Relaxed structures from a DFT study of these cases:
- W on Ga's site with added F near the interface of amorphous HfO2 on amorphous InGaZnO4
- W on Ga's site near the interface of amorphous HfO2 on amorphous InGaZnO4

They can include metastable forms and reference structures, such as a clean host or a free molecule. Learned potentials proposed many of the starting structures, and made any amorphous part.

A periodic cell (FGa19Hf40In20O160WZn20, charge +2), relaxed in r2SCAN:
261
Lattice="11 0 0 0 11 0 0 0 26.3517" pbc="T T T"
O 7.942 1.006 0.051
O 6.115 8.374 0.071
In 1.784 9.3 0.222
O 4.431 5.691 0.441
O 5.247 0.063 0.458
Ga 0.916 4.342 0.709
O 3.492 8.248 0.676
O 10.407 5.573 0.836
In 9.582 2.15 0.889
Zn 5.287 2.001 0.994
O 0.271 7.94 1.115
O 7.669 9.742 1.524
Zn 7.045 7.499 1.569
O 7.234 5.422 1.681
In 4.897 9.548 1.811
In 9.747 9.556 1.842
O 0.801 10.275 1.834
In 1.93 1.033 1.883
Zn 7.324 0.57 2.043
O 0.822 2.845 1.976
O 1.884 5.371 1.981
O 3.709 2.139 2.171
Ga 9.052 5.496 2.198
In 3.692 6.583 2.211
O 8.848 7.439 2.287
O 6.685 2.394 2.354
Ga 0.712 6.777 2.486
O 9.322 0.815 2.605
O 9.278 3.647 2.616
Zn 6.239 4.186 2.847
O 5.426 7.728 2.756
O 3.258 10.441 2.805
Zn 2.977 3.756 2.854
O 2.044 7.821 3.154
O 4.562 4.835 3.434
O 5.894 10.839 3.367
Ga 1.679 9.619 3.546
O 10.509 5.919 3.624
Zn 4.29 0.932 3.677
Zn 8.202 2.442 3.829
In 0.149 3.839 3.769
O 10.391 9.268 3.915
O 1.274 0.619 4.059
In 10.241 0.36 4.542
O 7.734 5.961 4.542
In 9.177 7.586 4.496
O 2.038 3.976 4.562
In 5.872 7.143 4.706
Ga 6.899 10.356 4.793
O 3.762 6.785 4.889
O 6.842 3.237 5.04
O 7.346 8.631 4.985
O 10.203 2.606 5.133
O 8.216 0.668 5.17
O 3.788 1.742 5.354
O 2.16 9.453 5.409
In 3.714 4.764 5.491
Ga 7.316 4.78 5.889
In 2.082 0.632 6.034
Zn 5.481 2.163 6.008
Ga 3.056 7.981 6.034
O 6.017 0.096 6.262
O 5.685 5.563 6.301
O 0.035 10.709 6.432
O 9.932 7.516 6.483
O 4.79 8.46 6.673
Zn 0.457 8.769 6.664
Ga 10.64 3.023 6.869
Ga 7.764 0.983 7.012
O 0.116 4.734 7.296
O 1.854 7.387 7.277
O 8.373 4.851 7.409
Ga 4.911 10.145 7.369
O 1.018 1.913 7.524
O 3.319 4.455 7.518
Ga 9.807 6.045 7.525
Zn 5.629 6.965 7.647
O 6.474 2.224 7.696
O 9.204 2.154 7.724
O 3.226 10.804 7.707
O 8.509 10.555 7.906
Zn 1.769 5.583 7.956
In 10.444 0.335 8.333
O 7.244 7.204 8.652
O 0.696 9.461 8.755
In 7.851 3.421 8.937
O 5.852 10.352 8.935
Zn 2.069 2.356 9.024
In 7.712 9.119 9.078
Ga 4.253 4.574 9.161
O 4.56 6.468 9.178
Ga 2.402 10.083 9.223
Zn 5.443 1.469 9.325
O 10.37 6.504 9.288
O 3.919 2.771 9.566
Ga 10.989 8.189 9.881
O 6.121 4.48 9.962
O 2.387 5.488 9.981
O 3.628 8.928 9.991
O 2.039 0.557 10.191
O 10.008 0.823 10.249
O 7.075 1.972 10.286
O 9.394 8.885 10.405
In 6.329 6.575 10.522
Ga 3.249 7.125 10.468
O 9.032 3.88 10.703
Ga 5.1 9.885 10.667
O 1.32 2.868 10.803
Ga 9.668 5.6 10.78
O 4.779 0.615 11.028
O 6.559 8.8 10.99
O 1.422 7.928 11.106
In 8.286 0.717 11.323
Zn 0.548 0.953 11.374
In 3.279 1.951 11.54
Ga 1.655 4.527 11.465
O 8.194 6.396 11.532
Zn 6.663 3.394 11.675
O 4.547 6.738 11.813
O 0.092 5.419 11.925
O 3.328 4.048 12.21
In 8.5 8.371 12.261
O 0.5 10.079 12.574
In 9.576 3.266 12.745
F 3.114 9.272 12.776
O 8.486 10.341 12.784
O 7.714 2.087 12.895
O 10.628 1.548 12.994
Ga 4.394 5.309 12.978
W 1.205 8.5 12.989
O 6.106 4.515 13.182
O 2.51 1.246 13.334
O 10.593 7.671 13.286
O 2.133 6.754 13.418
O 5.528 10.794 13.496
O 0.861 3.867 13.717
O 7.255 7.765 13.749
O 9.22 4.875 13.936
Zn 7.508 5.918 13.861
Zn 5.886 8.982 13.933
Zn 9.966 10.892 13.869
Zn 3.667 10.865 14.108
Hf 0.285 5.715 14.162
Hf 6.758 1.075 14.581
Hf 1.135 2.068 14.568
O 4.318 5.551 14.824
O 1.634 8.766 14.798
O 8.423 0.168 15.271
O 5.022 2.133 15.281
Hf 3.138 7.21 15.328
O 0.268 0.249 15.434
O 4.784 8.393 15.418
O 10.222 2.666 15.53
O 7.487 2.865 15.543
Hf 5.73 4.079 15.521
O 7.197 5.446 15.823
O 1.664 5.817 15.751
O 10.196 5.98 15.897
O 3.004 10.813 15.947
O 2.214 2.672 16.084
Hf 9.004 4.308 16.103
O 5.933 10.856 16.069
Hf 9.592 1.06 16.541
Hf 1.221 9.799 16.738
Hf 4.422 0.961 16.896
O 7.585 7.859 16.928
O 2.434 7.937 17.146
Hf 6.024 9.09 17.085
O 10.793 8.238 17.15
O 5.361 4.323 17.417
Hf 0.599 6.39 17.41
O 10.947 4.178 17.533
O 10.301 10.595 17.755
Hf 1.804 3.338 17.867
O 8.333 4.592 17.96
Hf 6.783 6.079 18.073
O 5.143 7.525 18.053
O 5.942 1.555 18.155
Hf 9.016 8.659 18.193
O 9.179 1.918 18.3
O 3.469 2.193 18.409
O 7.504 10.049 18.389
O 4.768 10.188 18.419
O 2.083 10.347 18.395
O 2.143 5.266 18.562
O 0.889 1.925 18.907
Hf 3.489 8.541 19.039
Hf 5.303 3.262 19.24
Hf 9.845 3.701 19.235
O 10.588 6.107 19.257
O 8.148 7.13 19.253
Hf 9.927 0.427 19.676
O 5.881 5.3 19.71
O 1.644 7.818 19.712
Hf 6.378 0.338 19.802
Hf 2.6 0.784 19.86
O 10.02 9.142 19.929
O 6.888 2.513 20.29
Hf 1.389 5.828 20.391
O 4.617 1.273 20.48
O 8.671 4.691 20.486
O 3.033 9.914 20.644
O 8.233 0.09 20.744
O 0.47 4.059 20.653
O 4.264 7.621 20.674
O 0.627 0.167 20.769
O 9.758 2.196 20.771
O 4.163 3.848 20.801
Hf 9.264 6.553 20.925
Hf 0.784 9.109 21.128
O 6.061 9.939 21.449
O 2.324 2.042 21.459
Hf 4.707 5.735 21.57
O 0.149 7.017 21.739
Hf 7.625 3.583 21.835
Hf 0.428 2.311 21.908
O 8.013 7.793 21.869
O 2.567 5.927 21.989
O 6.539 5.229 22.272
Hf 4.242 9.207 22.285
Hf 7.982 9.755 22.346
Hf 4.193 2.355 22.364
O 2.132 8.659 22.621
O 10.154 9.535 22.569
O 8.946 5.503 22.828
O 4.06 0.21 22.856
O 6.226 2.454 22.933
O 5.141 7.385 23.095
O 4.2 4.306 23.217
O 8.805 2.853 23.316
O 0.633 0.849 23.463
O 0.48 3.451 23.537
Hf 1.581 6.936 23.477
Hf 7.278 6.718 23.568
O 8.567 0.102 23.961
O 7.318 8.767 24.071
O 3.337 2.129 24.327
Hf 9.731 4.413 24.407
Hf 10.44 10.431 24.385
O 4.01 9.247 24.52
O 6.171 0.295 24.561
Hf 7.371 1.97 24.603
O 0.118 6.023 24.583
O 2.987 6.322 24.717
Hf 4.176 0.227 24.877
O 5.938 5.822 24.887
O 0.654 8.622 24.884
Hf 1.26 2.053 25.014
Hf 4.049 4.325 25.184
O 8.543 6.336 25.219
Hf 4.622 7.394 25.331
O 5.625 3.058 25.749
O 8.286 3.583 25.665
Hf 7.307 9.998 25.769
O 10.85 0.784 25.933
O 10.797 3.308 25.924
Hf 10.197 7.279 25.862
O 9.342 9.247 25.895
O 2.302 3.69 26.013
O 2.427 0.376 26.102
Zn 6.865 4.792 26.252

A periodic cell (FGa19Hf40In20O160WZn20, charge +2), relaxed in r2SCAN:
261
Lattice="11 0 0 0 11 0 0 0 26.3517" pbc="T T T"
O 7.894 1.03 0.033
O 6.079 8.399 0.07
In 1.741 9.333 0.216
O 4.392 5.718 0.438
O 5.206 0.087 0.455
Ga 0.89 4.36 0.717
O 3.452 8.28 0.672
In 9.527 2.179 0.877
O 10.399 5.617 0.879
Zn 5.256 2.025 0.984
O 0.232 7.987 1.11
O 7.647 9.771 1.518
Zn 7.021 7.528 1.566
O 7.21 5.448 1.678
In 4.864 9.575 1.812
In 9.723 9.589 1.847
O 0.773 10.313 1.84
In 1.913 1.058 1.904
Zn 7.287 0.591 2.045
O 0.813 2.871 1.991
O 1.865 5.392 1.982
O 3.697 2.163 2.19
Ga 9.019 5.527 2.232
In 3.659 6.617 2.207
O 6.67 2.428 2.322
O 8.821 7.474 2.297
Ga 0.673 6.794 2.462
O 9.283 0.863 2.621
O 9.26 3.677 2.628
Zn 6.205 4.208 2.834
O 5.398 7.757 2.754
O 3.233 10.46 2.821
Zn 2.957 3.785 2.862
O 2.007 7.838 3.144
O 4.541 4.879 3.438
O 5.879 10.867 3.385
O 10.49 5.951 3.64
Ga 1.649 9.632 3.558
Zn 4.265 0.949 3.698
Zn 8.179 2.454 3.808
In 0.135 3.869 3.778
O 10.375 9.31 3.92
O 1.264 0.634 4.084
O 7.726 5.988 4.516
In 9.172 7.622 4.505
In 10.235 0.397 4.569
O 2.028 4.008 4.575
In 5.859 7.168 4.698
Ga 6.881 10.38 4.816
O 3.749 6.834 4.92
O 6.824 3.254 5.018
O 7.333 8.653 4.991
O 8.215 0.68 5.197
O 10.225 2.641 5.168
O 3.781 1.74 5.386
O 2.139 9.463 5.423
In 3.701 4.809 5.497
Ga 7.316 4.798 5.857
Zn 5.482 2.167 6.023
In 2.079 0.628 6.068
Ga 3.068 8.027 6.087
O 6.025 0.106 6.302
O 5.691 5.585 6.297
O 9.959 7.544 6.478
O 0.026 10.738 6.475
O 4.803 8.487 6.717
Zn 0.464 8.807 6.702
Ga 10.672 3.063 6.9
Ga 7.783 0.996 7.039
O 0.126 4.773 7.378
O 8.387 4.884 7.368
O 1.877 7.456 7.356
Ga 4.934 10.163 7.448
O 3.326 4.515 7.528
Ga 9.805 6.088 7.534
O 1.037 1.933 7.568
Zn 5.661 6.984 7.648
O 9.237 2.176 7.744
O 6.499 2.254 7.69
O 3.214 10.768 7.739
Zn 1.785 5.638 8.008
O 8.526 10.612 8.007
In 10.469 0.393 8.392
O 7.284 7.241 8.646
O 0.71 9.534 8.842
In 7.865 3.461 8.898
O 5.826 10.4 9.017
Zn 2.087 2.339 9.076
Ga 4.318 4.56 9.128
In 7.611 9.188 9.125
O 4.588 6.475 9.192
Zn 5.507 1.414 9.345
O 10.327 6.614 9.302
Ga 2.471 10.068 9.297
O 3.952 2.764 9.532
O 6.152 4.49 9.937
Ga 10.907 8.296 9.925
O 2.386 5.554 10.031
O 3.672 8.979 10.193
O 2.132 0.545 10.273
O 7.165 1.996 10.263
O 10.108 0.884 10.353
In 6.379 6.573 10.498
Ga 3.308 7.157 10.474
O 9.327 9.005 10.507
O 9.106 3.926 10.587
Ga 9.698 5.651 10.764
O 1.342 2.848 10.855
O 6.581 8.755 11.008
O 4.955 0.742 11.129
O 1.292 7.889 11.151
Ga 5.081 9.909 11.221
In 8.322 0.695 11.299
Zn 0.661 0.819 11.493
In 3.366 1.96 11.55
Ga 1.718 4.516 11.472
O 8.228 6.386 11.58
Zn 6.697 3.314 11.683
O 4.598 6.797 11.847
O 0.066 5.253 11.946
O 3.413 4.043 12.151
In 8.37 8.441 12.314
In 9.831 3.218 12.487
O 0.303 9.951 12.654
F 2.888 9.12 12.766
O 7.841 2.112 12.896
Ga 4.464 5.307 12.893
O 8.263 10.457 12.913
W 1.057 8.359 13.013
O 10.729 1.495 13.113
O 6.147 4.505 13.11
O 5.241 10.067 13.103
O 2.625 1.073 13.279
O 10.502 7.479 13.336
O 2.043 6.645 13.455
O 1.082 3.756 13.69
Zn 7.756 5.731 13.702
O 7.374 7.583 13.857
Zn 5.772 8.468 13.93
Zn 9.996 10.808 13.904
O 9.389 4.592 13.969
Zn 3.677 10.57 14.099
Hf 0.332 5.535 14.194
Hf 7.171 0.982 14.619
Hf 1.352 1.955 14.562
O 4.289 5.563 14.738
O 1.553 8.654 14.837
O 5.442 2.218 15.116
Hf 5.63 4.206 15.431
Hf 3.023 7.141 15.365
O 8.662 10.865 15.387
O 0.399 0.212 15.451
O 4.673 8.285 15.474
O 7.324 5.137 15.618
O 8.184 2.36 15.714
O 5.893 10.823 15.805
O 2.723 2.562 15.933
O 10.848 2.707 15.887
O 1.693 5.614 15.859
O 10.228 5.945 15.884
O 3.075 10.782 15.929
Hf 9.144 4.227 16.187
Hf 9.739 1.122 16.546
Hf 4.396 1.177 16.632
Hf 1.171 9.744 16.745
O 7.5 7.812 16.93
Hf 5.968 9.122 17.049
O 10.736 8.214 17.149
O 2.36 7.854 17.172
O 5.351 4.351 17.351
Hf 0.565 6.382 17.467
Hf 1.718 3.324 17.579
O 10.859 4.299 17.653
O 10.287 10.578 17.773
O 8.286 4.609 17.949
O 5.829 1.539 18.039
O 5.114 7.524 18.051
Hf 6.749 6.103 18.157
Hf 8.963 8.666 18.157
O 9.225 1.929 18.316
O 3.416 2.267 18.326
O 7.472 10.07 18.305
O 2.082 10.306 18.362
O 4.811 10.124 18.468
O 2.086 5.133 18.579
O 0.925 1.964 18.747
Hf 3.477 8.53 19.047
Hf 5.199 3.254 19.183
Hf 9.798 3.716 19.308
O 10.564 6.147 19.313
O 8.109 7.15 19.27
Hf 6.27 0.303 19.723
Hf 9.835 0.402 19.67
O 5.814 5.303 19.721
O 1.627 7.777 19.708
Hf 2.55 0.825 19.754
O 9.968 9.105 19.915
O 6.813 2.51 20.195
O 4.546 1.289 20.405
Hf 1.363 5.776 20.399
O 8.611 4.725 20.524
O 2.975 9.932 20.62
O 8.133 0.073 20.692
O 0.58 0.181 20.689
O 0.372 4.061 20.733
O 4.229 7.624 20.685
O 9.716 2.163 20.781
O 4.136 3.849 20.803
Hf 9.243 6.603 20.961
Hf 0.769 9.113 21.085
O 2.265 2.042 21.398
O 5.988 9.958 21.426
Hf 4.658 5.74 21.599
Hf 7.5 3.563 21.776
O 0.135 7.038 21.756
Hf 0.384 2.276 21.913
O 7.938 7.827 21.855
O 2.529 5.934 22
Hf 4.117 2.353 22.341
O 6.503 5.236 22.285
Hf 4.183 9.229 22.273
Hf 7.909 9.785 22.33
O 10.098 9.574 22.533
O 2.086 8.684 22.608
O 4.013 0.229 22.84
O 6.148 2.428 22.89
O 8.938 5.615 22.859
O 5.097 7.406 23.101
O 4.154 4.308 23.217
O 8.703 2.915 23.27
O 0.617 0.838 23.461
O 0.41 3.429 23.545
Hf 1.53 6.966 23.479
Hf 7.242 6.747 23.573
O 8.52 0.139 23.937
O 7.278 8.792 24.067
O 3.271 2.133 24.304
Hf 9.691 4.423 24.375
Hf 10.388 10.439 24.361
O 3.954 9.271 24.515
O 6.123 0.307 24.551
Hf 7.308 1.993 24.586
O 0.081 6.031 24.598
O 2.949 6.342 24.712
Hf 4.128 0.248 24.867
O 5.894 5.84 24.883
O 0.611 8.635 24.873
Hf 1.212 2.066 25.023
Hf 4.015 4.35 25.186
O 8.486 6.355 25.259
Hf 4.577 7.419 25.328
O 8.256 3.591 25.648
O 5.587 3.064 25.72
Hf 7.27 10.021 25.765
O 10.789 0.806 25.914
O 10.758 3.347 25.938
Hf 10.156 7.292 25.869
O 9.301 9.266 25.878
O 2.272 3.698 26.013
O 2.387 0.404 26.11
Zn 6.873 4.845 26.234

A periodic cell (FGa19Hf40In20O160WZn20, charge +3, net moment 1 μB), relaxed in r2SCAN:
261
Lattice="11 0 0 0 11 0 0 0 26.3517" pbc="T T T"
O 7.89 0.982 0.088
O 6.1 8.39 0.103
In 1.751 9.313 0.2
O 4.402 5.713 0.449
O 5.219 0.088 0.461
Ga 0.906 4.354 0.716
O 3.457 8.264 0.673
In 9.549 2.189 0.875
O 10.406 5.61 0.886
Zn 5.22 2.042 0.973
O 0.23 7.977 1.109
Zn 6.976 7.443 1.577
O 7.623 9.797 1.562
O 7.198 5.398 1.704
In 4.848 9.557 1.793
In 9.741 9.585 1.824
O 0.796 10.292 1.837
In 1.908 1.05 1.891
Zn 7.257 0.613 1.986
O 0.793 2.852 1.984
O 1.857 5.369 2.004
O 3.688 2.151 2.189
Ga 9.022 5.515 2.214
In 3.66 6.587 2.224
O 8.783 7.477 2.25
O 6.698 2.417 2.275
Ga 0.67 6.785 2.461
O 9.257 0.834 2.599
O 9.258 3.665 2.625
O 5.385 7.753 2.771
O 3.254 10.45 2.844
Zn 2.95 3.765 2.88
Zn 6.235 4.179 2.942
O 2.01 7.823 3.131
O 5.917 10.922 3.319
O 4.531 4.834 3.449
Ga 1.657 9.617 3.542
O 10.452 5.958 3.621
Zn 4.258 0.946 3.7
Zn 8.223 2.445 3.839
In 0.126 3.868 3.769
O 10.332 9.296 3.892
O 1.246 0.624 4.064
O 7.672 6.013 4.534
In 9.14 7.619 4.505
In 10.224 0.368 4.563
O 2.002 3.984 4.587
In 5.817 7.188 4.739
Ga 6.883 10.399 4.779
O 6.795 3.292 4.942
O 3.712 6.778 4.904
O 7.313 8.674 4.956
O 8.2 0.708 5.168
O 10.21 2.647 5.163
O 3.762 1.746 5.375
O 2.09 9.431 5.396
In 3.674 4.765 5.523
Ga 7.295 4.802 5.871
In 2.038 0.622 6.048
Zn 5.47 2.174 6.01
Ga 3.014 7.987 6.048
O 5.971 0.116 6.227
O 5.65 5.54 6.328
O 9.946 7.523 6.463
O 10.989 10.726 6.466
O 4.783 8.456 6.63
Zn 0.435 8.788 6.721
Ga 10.699 3.078 6.894
Ga 7.774 1.012 7.01
Ga 4.856 10.158 7.335
O 0.127 4.777 7.441
O 8.392 4.87 7.35
O 1.869 7.432 7.353
O 1.047 1.926 7.543
O 6.522 2.275 7.641
O 3.304 4.401 7.565
Ga 9.794 6.09 7.556
Zn 5.615 6.985 7.647
O 9.26 2.171 7.723
O 3.12 10.668 7.666
O 8.459 10.619 7.977
Zn 1.806 5.627 8.09
In 10.412 0.39 8.384
O 7.225 7.282 8.627
O 0.591 9.52 8.844
In 7.918 3.418 8.892
O 5.683 10.373 8.929
Zn 2.205 2.331 8.984
Ga 4.532 4.411 9.002
O 4.571 6.324 9.14
In 7.46 9.244 9.123
Ga 2.38 9.996 9.245
O 10.169 6.683 9.332
Zn 5.563 1.284 9.425
O 4.086 2.659 9.491
O 6.26 4.486 9.865
Ga 10.656 8.392 9.952
O 2.144 5.706 10.095
O 2.207 0.533 10.184
O 3.497 8.853 10.167
O 7.186 1.955 10.266
O 10.087 0.908 10.362
Ga 3.372 7.024 10.412
In 6.438 6.569 10.496
O 9.105 9.201 10.5
O 8.982 3.974 10.673
O 1.446 2.839 10.764
Ga 9.675 5.679 10.828
O 6.444 8.741 11.01
O 5.006 0.574 11.258
Zn 0.728 0.95 11.349
O 0.901 7.966 11.273
Ga 4.873 9.752 11.251
In 8.322 0.648 11.362
In 3.468 1.926 11.516
Ga 1.733 4.488 11.49
O 8.256 6.515 11.644
Zn 6.928 3.385 11.668
O 4.65 6.711 11.772
O 3.507 4.043 11.987
O 0.028 5.135 11.958
In 8.267 8.625 12.426
In 9.908 3.212 12.525
F 1.617 10.063 12.583
Ga 4.556 5.236 12.833
O 8.04 2.176 12.895
O 10.259 9.428 12.939
O 4.314 9.335 12.961
O 7.577 10.601 12.962
O 10.914 1.462 13.058
O 6.25 4.514 13.098
W 0.782 8.317 13.08
O 2.887 1.245 13.375
O 1.962 6.738 13.42
O 1.244 3.755 13.591
O 10.457 7.184 13.576
Zn 7.848 5.81 13.735
O 7.292 7.634 13.903
Zn 5.612 8.342 13.855
O 9.441 4.57 14.039
Zn 10.162 10.942 14.01
Zn 3.39 10.483 14.113
Hf 0.376 5.462 14.263
Hf 7.25 0.991 14.602
Hf 1.499 2.015 14.563
O 4.298 5.587 14.65
O 1.649 8.769 14.761
O 5.547 2.273 15.115
Hf 3.03 7.18 15.313
Hf 5.651 4.257 15.423
O 8.783 10.924 15.355
O 0.52 0.283 15.482
O 7.354 5.173 15.639
O 4.702 8.248 15.559
O 8.306 2.385 15.732
O 5.935 10.822 15.729
O 2.837 2.639 15.944
O 10.981 2.784 15.874
O 1.76 5.628 15.87
O 10.287 5.926 15.966
O 3.106 10.818 15.99
Hf 9.157 4.247 16.222
Hf 4.47 1.212 16.586
Hf 9.845 1.189 16.558
Hf 1.21 9.756 16.768
O 7.538 7.815 16.935
Hf 6.001 9.118 17.023
O 2.386 7.87 17.142
O 10.781 8.221 17.152
O 5.375 4.372 17.35
Hf 0.618 6.392 17.492
Hf 1.76 3.326 17.586
O 10.901 4.284 17.711
O 10.325 10.588 17.76
O 5.868 1.54 18.026
O 8.299 4.61 17.993
O 5.17 7.534 18.09
Hf 8.997 8.672 18.146
Hf 6.777 6.115 18.173
O 9.271 1.936 18.328
O 3.459 2.266 18.331
O 7.52 10.085 18.29
O 2.105 10.263 18.402
O 4.857 10.116 18.47
O 2.132 5.133 18.598
O 0.978 1.916 18.71
Hf 3.524 8.523 19.043
Hf 5.228 3.256 19.171
Hf 9.814 3.72 19.328
O 10.598 6.152 19.336
O 8.147 7.163 19.277
Hf 6.297 0.29 19.705
Hf 9.861 0.389 19.667
Hf 2.59 0.819 19.737
O 5.846 5.297 19.738
O 1.668 7.759 19.701
O 10.01 9.108 19.914
O 6.841 2.506 20.189
O 4.581 1.279 20.406
Hf 1.39 5.759 20.406
O 8.649 4.737 20.567
O 3.006 9.918 20.63
O 8.155 0.061 20.694
O 0.605 0.179 20.696
O 0.41 4.038 20.737
O 4.256 7.619 20.701
O 9.738 2.149 20.79
O 4.166 3.84 20.803
Hf 9.271 6.623 20.967
Hf 0.82 9.109 21.063
O 2.295 2.027 21.39
O 6.007 9.953 21.434
Hf 4.681 5.732 21.596
Hf 7.508 3.559 21.764
O 0.166 7.049 21.765
Hf 0.411 2.254 21.903
O 7.942 7.827 21.862
O 2.552 5.929 22.011
Hf 4.132 2.343 22.33
O 6.521 5.226 22.303
Hf 4.209 9.217 22.27
Hf 7.923 9.781 22.324
O 10.09 9.588 22.545
O 2.105 8.685 22.622
O 4.027 0.221 22.844
O 6.167 2.413 22.902
O 8.968 5.646 22.886
O 5.116 7.394 23.119
O 4.172 4.295 23.217
O 8.701 2.924 23.272
O 0.631 0.823 23.473
O 0.416 3.412 23.541
Hf 1.541 6.963 23.472
Hf 7.258 6.733 23.579
O 8.517 0.146 23.978
O 7.296 8.781 24.08
O 3.278 2.13 24.304
Hf 9.707 4.413 24.372
Hf 10.4 10.437 24.363
O 3.975 9.262 24.532
O 6.127 0.298 24.556
Hf 7.31 1.983 24.569
O 0.097 6.028 24.611
O 2.963 6.332 24.718
Hf 4.127 0.242 24.861
O 5.91 5.826 24.901
O 0.598 8.64 24.876
Hf 1.221 2.069 25.02
Hf 4.022 4.345 25.179
O 8.486 6.324 25.289
Hf 4.585 7.401 25.327
O 5.601 3.059 25.718
O 8.28 3.54 25.672
Hf 7.261 10.003 25.742
O 10.787 0.819 25.928
O 10.779 3.359 25.932
Hf 10.152 7.277 25.872
O 9.294 9.269 25.923
O 2.293 3.686 26.027
O 2.391 0.391 26.111
Zn 6.876 4.795 26.244
